Simulation summary

TM predicts that hexagonal Ta$_{6}$FeBi$_{2}$ (space group P$\bar{6}$2m) (on the lattice of Ta6FeSb2) has a density of states within about 0.2 eV of the Fermi energy of 0.599 states/eV per atom. vdW-DF predicts that tetragonal Ti$_{2}$Zr$_{2}$O (space group P4/mmm) has a density of states within about 0.2 eV of the Fermi energy of 1.124 states/eV per atom. r2SCAN meta-GGA predicts that tetragonal ZrIr$_{2}$Co (space group P4/mmm) (-2.4% biaxial strain in the (100) plane) has a density of states within about 0.2 eV of the Fermi energy of 0.788 states/eV per atom, a Fermi velocity averaged over the Fermi surface of 4.243 10⁵ m/s, an E(ε) − E(0) of 24.00 meV/atom and a half-trace of the in-plane stress tensor (compression negative) of -11.30 GPa. TPSS gives rhombohedral HfVCSi (space group R3m) a density of states within about 0.2 eV of the Fermi energy of 0.605 states/eV per atom, a Fermi velocity averaged over the Fermi surface of 3.162 10⁵ m/s, a spin polarization near E$_{F}$ of -4.94 % and a largest local spin magnetic moment μ$_{spin}$ of 0.526 μB.